compound & space group & functional & result \\
\hline
La2Rh2Cu & C2/c & DFT-r2SCAN & main component V_zz of the EFG tensor at Cu -4.47 ×10²¹ V/m²; η_Q(Cu) 0.60; size of the Cu NMR quadrupolar coupling C_Q 23.8 MHz; max. NQR freq. (Cu) 12.6 MHz \\
orthorhombic perovskite MgTiO3 & Pnma & DFT-r2SCAN & main component V_zz of the EFG tensor at Mg -1.45 ×10²¹ V/m²; η_Q(Mg) 0.53; size of the Mg NMR quadrupolar coupling C_Q 6.96 MHz; max. NQR freq. (Mg) 1.99 MHz; main component V_zz of the EFG tensor at Ti 2.10 ×10²¹ V/m²; η_Q(Ti) 0.31 \\
AgMnVO4 & Pnma & r2SCAN+U & main component V_zz of the EFG tensor at Ag 8.16 ×10²¹ V/m²; η_Q(Ag) 0.38; main component V_zz of the EFG tensor at Mn 5.32 ×10²¹ V/m²; η_Q(Mn) 0.67; size of the Mn NMR quadrupolar coupling C_Q 42.5 MHz; max. NQR freq. (Mn) 11.9 MHz \\
orthorhombic Bi2 O5 Zn1 & Pbca & DFT-r2SCAN & main component V_zz of the EFG tensor at Zn -4.98 ×10²¹ V/m²; η_Q(Zn) 0.57; size of the Zn NMR quadrupolar coupling C_Q 14.7 MHz; max. NQR freq. (Zn) 4.17 MHz \\